Simulation summary

When an isolated C adatom on the bare RuO2(110) surface is calculated with r2SCAN+rVV10 (remark: not checked against measurements; the adatom is metastable, as it's lower once it enters or rearranges the surface; the slab's magnetism may be an artefact), the energy of adsorption from the free atom (negative for stable adsorption) is -5.868 eV.